Computed values

Formula & Space group & System & Theory & Remark & Result \\
\hline
WMo$_2$VTe$_8$ & P3m1 & neutral Te vacancy defect (Va$_{Te}$) (site 4 of 8), 36-atom supercell & rVV10 & - & M$_{tot}$ per cell 4.92 Bohr magnetons; maximum atom-resolved spin moment 1.006 Bohr magnetons \\
GeSiC & Cm & (0 1 0) surface, film 9.9 angstroms in thickness & HSE & doubtful & CBM depth below vacuum 4.6 eV \\
Sc$_2$TiO$_5$ & Cmcm & (0 0 1) surface, film 10.0 angstroms in thickness & vdW-DF3-opt1 & doubtful: it includes the strain energy of another functional's geometry & E$_{surf}$ 1.1 J m⁻² \\
Pd$_5$Ag$_7$ & C2/m & - & SevenNet-0 (machine-learned potential) & - & atomic volume 17 Å³/atom \\